First-principles data

crystal & symmetry & case & method & result & observed \\
\hline
D022 Al3Ti & I4/mmm, tetragonal & uniaxial [110] strain of -1% & PW91 & density of electronic states g(E) within roughly 0.2 eV on either side of the Fermi level 0.426 states/eV per atom; ⟨v_F⟩ 4.677 10⁵ m/s & - \\
LiPt2 & Fd-3m & - & DFT (PBE) & density of electronic states g(E) within roughly 0.2 eV on either side of the Fermi level 0.387 states/eV per atom & - \\
rock-salt NbC & - & pressurized to 2.5 GPa & DFT (PBEsol) & density of electronic states g(E) within roughly 0.2 eV on either side of the Fermi level 0.358 states/eV per atom; ⟨v_F⟩ 8.217 10⁵ m/s; direction-averaged Drude plasma frequency 7.623 eV; product of resistivity and electron mean free path, averaged over directions 7.028 10⁻¹⁶ Ω m² & - \\
C15 W2Zr & - & - & DFT (PBE) & density of electronic states g(E) within roughly 0.2 eV on either side of the Fermi level 0.445 states/eV per atom & - \\
Ga2Ni & P-3m1, trigonal & - & DFT (r2SCAN) & density of electronic states g(E) within roughly 0.2 eV on either side of the Fermi level 0.403 states/eV per atom & - \\
B2 RuZr & Pm-3m, cubic & - & PBE+SOC & density of electronic states g(E) within roughly 0.2 eV on either side of the Fermi level 0.306 states/eV per atom & - \\
TaZrC2 & P4/mmm, tetragonal & - & DFT (r2SCAN) & density of electronic states g(E) within roughly 0.2 eV on either side of the Fermi level 0.269 states/eV per atom; ⟨v_F⟩ 7.945 10⁵ m/s & - \\
Ti2Ag & I4/mmm & +3% biaxial strain in the (001) plane, other dimensions held & DFT (r2SCAN) & density of electronic states g(E) within roughly 0.2 eV on either side of the Fermi level 0.536 states/eV per atom; ⟨v_F⟩ 3.864 10⁵ m/s; direction-averaged Drude plasma frequency 3.689 eV; basal-plane Drude plasma energy ħω_p 3.458 eV; unscreened plasma frequency along c 4.113 eV; product of resistivity and electron mean free path, averaged over directions 16.48 10⁻¹⁶ Ω m² & - \\
NbMo2CN2 & P3m1, trigonal & - & DFT (PBE) & density of electronic states g(E) within roughly 0.2 eV on either side of the Fermi level 0.323 states/eV per atom & - \\
Zr3CN & R3m, rhombohedral & - & PW91 & density of electronic states g(E) within roughly 0.2 eV on either side of the Fermi level 0.692 states/eV per atom & - \\
Ga3Li & Pm-3m, cubic & - & rSCAN & density of electronic states g(E) within roughly 0.2 eV on either side of the Fermi level 0.314 states/eV per atom; ⟨v_F⟩ 13.34 10⁵ m/s & - \\
CsCl-type AgSc & - & uniaxial [001] strain of +2% & DFT (r2SCAN) & density of electronic states g(E) within roughly 0.2 eV on either side of the Fermi level 0.718 states/eV per atom; ⟨v_F⟩ 5.159 10⁵ m/s; direction-averaged Drude plasma frequency 5.324 eV; basal-plane Drude plasma energy ħω_p 5.280 eV; unscreened plasma frequency along c 5.410 eV; product of resistivity and electron mean free path, averaged over directions 10.09 10⁻¹⁶ Ω m² & - \\
Cu2AgSb & P-6m2, hexagonal & keeping the InCu2Sb lattice & LDA (VWN) & density of electronic states g(E) within roughly 0.2 eV on either side of the Fermi level 0.480 states/eV per atom; ⟨v_F⟩ 8.204 10⁵ m/s & - \\
Ni3InN & Pm-3m & - & TPSS & density of electronic states g(E) within roughly 0.2 eV on either side of the Fermi level 0.390 states/eV per atom & - \\
NbTaCN & P3m1, trigonal & - & DFT (PBEsol) & density of electronic states g(E) within roughly 0.2 eV on either side of the Fermi level 0.599 states/eV per atom; ⟨v_F⟩ 3.386 10⁵ m/s; direction-averaged Drude plasma frequency 4.358 eV; basal-plane Drude plasma energy ħω_p 3.956 eV; unscreened plasma frequency along c 5.068 eV; product of resistivity and electron mean free path, averaged over directions 11.05 10⁻¹⁶ Ω m² & - \\
fluorite-type Ga2Pt & - & -1% equibiaxial strain in (110) & DFT (PBEsol) & density of electronic states g(E) within roughly 0.2 eV on either side of the Fermi level 0.373 states/eV per atom; ⟨v_F⟩ 10.63 10⁵ m/s; direction-averaged Drude plasma frequency 8.311 eV; product of resistivity and electron mean free path, averaged over directions 8.035 10⁻¹⁶ Ω m²; mean in-plane stress (negative in compression) -1.558 GPa & - \\
α-Sn & Fd-3m & - & rSCAN & density of electronic states g(E) within roughly 0.2 eV on either side of the Fermi level 0.031 states/eV per atom & - \\
MgGeP2 & R-3m, rhombohedral & - & DFT (PBE) & density of electronic states g(E) within roughly 0.2 eV on either side of the Fermi level 0.489 states/eV per atom; ⟨v_F⟩ 5.626 10⁵ m/s & - \\
RuMo2W & Fm-3m, cubic & - & DFT (PBEsol) & density of electronic states g(E) within roughly 0.2 eV on either side of the Fermi level 1.229 states/eV per atom; ⟨v_F⟩ 3.750 10⁵ m/s; G_H 97.31 GPa; Young's modulus (Voigt–Reuss–Hill average) 263.3 GPa; elastic tensor component C11 395.0 GPa; elastic tensor component C12 249.3 GPa & - \\
Ti2HfC2N & P-3m1, trigonal & - & DFT (PBEsol) & density of electronic states g(E) within roughly 0.2 eV on either side of the Fermi level 0.237 states/eV per atom; G_H 199.9 GPa; Young's modulus (Voigt–Reuss–Hill average) 480.0 GPa; elastic tensor component C11 529.2 GPa; elastic tensor component C12 133.3 GPa; elastic tensor component C13 139.4 GPa & - \\
B2 RuTi & - & pressurized to 3 GPa & DFT (PBE) & density of electronic states g(E) within roughly 0.2 eV on either side of the Fermi level 0.258 states/eV per atom; ⟨v_F⟩ 7.159 10⁵ m/s; direction-averaged Drude plasma frequency 4.840 eV; product of resistivity and electron mean free path, averaged over directions 14.95 10⁻¹⁶ Ω m² & - \\
face-centered cubic Pd & - & - & DFT (LDA) & density of electronic states g(E) within roughly 0.2 eV on either side of the Fermi level 2.131 states/eV per atom; ⟨v_F⟩ 3.011 10⁵ m/s; direction-averaged Drude plasma frequency 7.510 eV; product of resistivity and electron mean free path, averaged over directions 4.047 10⁻¹⁶ Ω m² & plasma energy = 5.5 eV \\
W2TiZrN4 & I-4m2, tetragonal & keeping the ZrTiNb2N4 lattice & DFT (PBEsol) & density of electronic states g(E) within roughly 0.2 eV on either side of the Fermi level 0.552 states/eV per atom & - \\
NaZnSb & P4/nmm & -1% biaxial strain in the (001) plane & DFT (PBEsol) & density of electronic states g(E) within roughly 0.2 eV on either side of the Fermi level 0.092 states/eV per atom; direction-averaged Drude plasma frequency 1.604 eV; basal-plane Drude plasma energy ħω_p 1.931 eV; unscreened plasma frequency along c 0.512 eV; product of resistivity and electron mean free path, averaged over directions 97.64 10⁻¹⁶ Ω m²; ρ_0λ within the basal plane 71.46 10⁻¹⁶ Ω m² & - \\
Al3Ag & Pm-3m, cubic & keeping the CuAl3 lattice & DFT (PBEsol) & density of electronic states g(E) within roughly 0.2 eV on either side of the Fermi level 0.336 states/eV per atom & - \\
NbTaP2 & P-6m2, hexagonal & - & DFT (r2SCAN) & density of electronic states g(E) within roughly 0.2 eV on either side of the Fermi level 0.161 states/eV per atom; ⟨v_F⟩ 3.700 10⁵ m/s; G_H 126.0 GPa; Young's modulus (Voigt–Reuss–Hill average) 312.8 GPa; elastic tensor component C11 291.8 GPa; elastic tensor component C12 119.4 GPa & - \\
MoSiC2 & R3m & - & DFT (r2SCAN) & density of electronic states g(E) within roughly 0.2 eV on either side of the Fermi level 0.352 states/eV per atom; ⟨v_F⟩ 3.154 10⁵ m/s; direction-averaged Drude plasma frequency 2.990 eV; basal-plane Drude plasma energy ħω_p 3.377 eV; unscreened plasma frequency along c 2.001 eV; product of resistivity and electron mean free path, averaged over directions 20.35 10⁻¹⁶ Ω m² & - \\
TaHfC & P3m1, trigonal & - & DFT (PBEsol) & density of electronic states g(E) within roughly 0.2 eV on either side of the Fermi level 0.927 states/eV per atom; ⟨v_F⟩ 3.051 10⁵ m/s; direction-averaged Drude plasma frequency 4.557 eV; basal-plane Drude plasma energy ħω_p 4.561 eV; unscreened plasma frequency along c 4.547 eV; product of resistivity and electron mean free path, averaged over directions 8.402 10⁻¹⁶ Ω m² & - \\
B19 WIr & Pmma & +0.75% biaxial strain in the (001) plane & DFT (PBE) & density of electronic states g(E) within roughly 0.2 eV on either side of the Fermi level 0.627 states/eV per atom; ⟨v_F⟩ 5.699 10⁵ m/s; elastic strain energy 3.543 meV/atom; mean in-plane stress (negative in compression) 5.032 GPa & - \\
Ta2VCN2 & P3m1 & - & DFT (LDA) & density of electronic states g(E) within roughly 0.2 eV on either side of the Fermi level 0.483 states/eV per atom & - \\
Cu2MoTi & P-6m2, hexagonal & - & WC & density of electronic states g(E) within roughly 0.2 eV on either side of the Fermi level 0.939 states/eV per atom & - \\
L12 ZrIr3 & Pm-3m & - & DFT (LDA) & density of electronic states g(E) within roughly 0.2 eV on either side of the Fermi level 0.678 states/eV per atom; ⟨v_F⟩ 5.347 10⁵ m/s & - \\